{"formula": "SiHCl3* → SiCl3* + H* on Ru/Si-terminated CsCl-type RuSi(110) with 7.2 Cl/nm² preadsorbed", "case": "surface cell area 0.97 nm²", "xc": "harmonic transition-state theory on RPBE//rev-vdW-DF2", "remark": "the layer rearranges into a higher form than its reference, and a lower one may exist; a lower path may have been missed; DFT didn't follow the whole path; may be too fast, as any rise to the separated fragments isn't counted; the reactant is unbound in this method, so this means little", "lg(k_fwd/s⁻¹) at 200 °C": -10.3, "lg(k_fwd/s⁻¹) at 300 °C": -6.5, "lg(k_fwd/s⁻¹) at 400 °C": -3.7}
{"formula": "reaction SiH2I2* → SiHI2* + H* on Si-terminated IrSi(011) (axes b < a < c) precovered with 8.9 Cl per nm²", "case": "surface cell area 1.57 nm²", "xc": "harmonic transition-state theory on r2SCAN+rVV10//rev-vdW-DF2", "remark": "the same calculation in rev-vdW-DF2 missed its lab check on clean surfaces' barriers; it may split as it lands; only an estimate, as no saddle converged", "lg(k_fwd/s⁻¹) at 200 °C": 1.4, "lg(k_fwd/s⁻¹) at 300 °C": 3.2, "lg(k_fwd/s⁻¹) at 400 °C": 4.5}